| formula | space group | case | functional | remark | result | expt. |
|---|---|---|---|---|---|---|
| Y6ZnCdN2 | P4/mmm | 1 + 1 superlattice | PBEsol | - | density of electronic states g(E) within roughly 0.4 eV on either side of the Fermi level 0.915 states/eV per atom | - |
| YGaSiGe | P4/mmm, no. 123 | 1/1 SL | HSE06 | - | volume 18.9 Å^3/atom | - |
| Re2S2TeSe | P-4m2 | 2 + 2 superlattice | PBEsol | - | volume 19.8 Å^3/atom | - |
| Zr4Co3Ga | P4/mmm, no. 123 | - | LDA | - | total magnetic moment per atom 0.00 Bohr magnetons per atom | - |
| Pb2SeS | P4/mmm, no. 123 | 1/1 SL | PBEsol | - | VRH shear modulus G 31.44 GPa; isotropic Young's modulus in the Voigt–Reuss–Hill (VRH) scheme 79.59 GPa; VRH Poisson's ratio 0.266; polycrystalline longitudinal elastic wave velocity vl 3.498 km/s; polycrystalline shear wave velocity 1.976 km/s; Debye temperature from elastic wave velocities 217.9 K | - |
| D022 NbAl3 | I4/mmm | - | r2SCAN | - | density 4.593 g cm⁻³; average nearest-neighbor distance 2.708 Å; unit cell dimension a 3.830 Å; c-axis lattice parameter 8.569 Å; mean interatomic distance between niobium and its 12 nearest neighbouring atoms 2.818 Å | a = 3.844, c = 8.605 Å (D022); NbAl3 (DO22, I4/mmm): density 4.5 g/cm³ (approximate) |
| TaCoNiAl | F-43m | 1 + 1 superlattice | PBEsol+DMFT | - | maximum dynamically screened moment of a d shell in the paramagnetic state 0.365 μ_B; instantaneous d-shell moment (maximum over sites) 1.441 μ_B; quasiparticle mass renormalisation 1.408 | - |
| CdSnN2 | I-42d, no. 122 | - | PBEsol | - | calculated electronic band gap 0.00 eV | - |
| SnGeS2 | Pmc21, no. 26 | 1/1 SL | rev-vdW-DF2 | - | E_form -0.49 eV per atom | - |
| BaSrAu2Si2 | P-6m2 | 3 + 3 superlattice | HSE06 | - | density of electronic states g(E) within roughly 0.4 eV on either side of the Fermi level 0.467 states/eV per atom | - |
| VSe2H | - | nanosheet, two monolayers stacked with a 180° twist, selenium above selenium | LDA | - | binding energy per unit area between the two layers 0.108 J m⁻² | - |
| rutile-type CuF2 | P42/mnm, no. 136 | - | PBEsol | doubtful: it relaxed to a cell whose proportions differ from the given one's by over 8% | total magnetic moment per atom 0.33 Bohr magnetons per atom | - |